Calculated properties

Compound & System & Theory & Result \\
\hline
neutral Tc atom interacting with a second neutral Tc atom in vacuum & best candidate found for the electronic ground state & scalar-relativistic r2SCAN & HOMO energy at 1.3 Å -3.27 eV; HOMO energy at 1.4 Å -3.10 eV; HOMO energy at 1.5 Å -3.07 eV; HOMO energy at 1.6 Å -3.31 eV; HOMO energy at 1.8 Å -3.70 eV; HOMO energy at 2 Å -3.72 eV \\
isolated neutral Al–Sc diatomic system & best candidate found for the electronic ground state & scalar-relativistic r2SCAN & HOMO energy at 0.15 Å -4.04 eV; HOMO energy at 0.2 Å -3.62 eV; HOMO energy at 0.25 Å -3.53 eV; HOMO energy at 0.3 Å -2.88 eV; HOMO energy at 0.35 Å -2.78 eV; HOMO energy at 0.4 Å -6.19 eV \\
isolated neutral Cl–Zr diatomic system & best candidate found for the electronic ground state & scalar-relativistic r2SCAN & HOMO energy at 2 Å -2.95 eV \\
isolated neutral Be–Ga diatomic system & best candidate found for the electronic ground state & scalar-relativistic r2SCAN & HOMO energy at 0.35 Å -6.33 eV; HOMO energy at 0.4 Å -6.24 eV; HOMO energy at 0.45 Å -6.09 eV; HOMO energy at 0.5 Å -5.88 eV; HOMO energy at 0.6 Å -5.48 eV; HOMO energy at 0.7 Å -5.36 eV \\
isolated neutral Na–Zn diatomic system & best candidate found for the electronic ground state & scalar-relativistic r2SCAN & HOMO energy at 2.8 Å -3.01 eV \\
neutral K atom interacting with a second neutral K atom in vacuum & best candidate found for the electronic ground state & scalar-relativistic r2SCAN & HOMO energy at 0.5 Å -4.07 eV; HOMO energy at 0.6 Å -5.68 eV; HOMO energy at 0.7 Å -4.29 eV; HOMO energy at 0.8 Å -4.45 eV; HOMO energy at 0.9 Å -3.47 eV; HOMO energy at 1 Å -3.18 eV \\
isolated neutral S–Os diatomic system & best candidate found for the electronic ground state & scalar-relativistic r2SCAN & HOMO energy at 0.7 Å -5.30 eV; HOMO energy at 0.8 Å -5.61 eV; HOMO energy at 0.9 Å -4.98 eV; HOMO energy at 1 Å -4.53 eV; HOMO energy at 1.1 Å -4.32 eV; HOMO energy at 1.2 Å -5.08 eV \\
isolated neutral Li–Cl diatomic system & best candidate found for the electronic ground state & scalar-relativistic r2SCAN & HOMO energy at 1.2 Å -5.61 eV; HOMO energy at 1.3 Å -6.22 eV; HOMO energy at 1.4 Å -6.61 eV; HOMO energy at 1.5 Å -6.84 eV \\
isolated neutral V–I diatomic system & best candidate found for the electronic ground state & scalar-relativistic r2SCAN & HOMO energy at 2.2 Å -4.03 eV \\
isolated neutral Zn–Ge diatomic system & best candidate found for the electronic ground state & scalar-relativistic r2SCAN & HOMO energy at 0.25 Å -7.72 eV; HOMO energy at 0.3 Å -7.04 eV; HOMO energy at 0.35 Å -4.40 eV; HOMO energy at 0.4 Å -4.13 eV; HOMO energy at 0.45 Å -3.80 eV; HOMO energy at 0.5 Å -2.93 eV \\
an isolated pair of neutral V and Zn atoms & lowest electronic state found & scalar-relativistic r2SCAN & HOMO energy at 0.25 Å -5.00 eV; HOMO energy at 0.3 Å -5.67 eV; HOMO energy at 0.35 Å -5.49 eV; HOMO energy at 0.4 Å -5.95 eV; HOMO energy at 0.45 Å -5.16 eV; HOMO energy at 0.5 Å -3.95 eV \\
an isolated pair of neutral Ba and W atoms & lowest electronic state found & scalar-relativistic r2SCAN & HOMO energy at 1.5 Å -4.00 eV; HOMO energy at 1.6 Å -3.81 eV; HOMO energy at 1.8 Å -3.58 eV; HOMO energy at 2 Å -3.23 eV; HOMO energy at 2.2 Å -3.29 eV; HOMO energy at 2.4 Å -3.01 eV \\